{"formula": "reaction Ru(PhEt)(chd)* + O* → Ru(cyclo[C(CHCH3)CHCHCHCHCH])(chd)* + OH* on Ru(0001)", "case": "PhEt: ethylbenzene, chd: 1,3-cyclohexadiene", "xc": "r2SCAN+rVV10//rev-vdW-DF2", "remark": "the same calculation in rev-vdW-DF2 missed its lab check", "activation barrier from the separately adsorbed reactants [eV]": 1.51}
{"formula": "step in which adsorbed RhCl(PF3)2 and adsorbed B react to give adsorbed Rh(PF3)2 and adsorbed BCl on Rh(111)", "xc": "RPBE//rev-vdW-DF2", "activation barrier from the separately adsorbed reactants [eV]": 0.22}